{"compound": "ZnWO3F2", "space_group": "Cmcm", "method": "DFT-r2SCAN", "electrons per atom (filled shells, F 2p)": 5.7, "band centre from the valence band top (filled shells, F 2p) [eV]": -2.78}
{"compound": "SrLa2Mg", "space_group": "Immm", "method": "DFT-r2SCAN", "formation energy [eV per atom]": 0.02}